DFT results

We ran DFT-PBEsol on the Σ3 (771)_1/(113)_2 ATGB (rotation axis [1$\bar{1}$0]) in diamond-cubic Si (remark: from thin grains and few k-points, so it can be tenths of an eV off; the two grains' band edges are offset, which narrows the gap) and found that its highest occupied level relative to the bulk valence band maximum is -0.04 eV and its lowest empty level relative to the bulk conduction band minimum is -0.03 eV.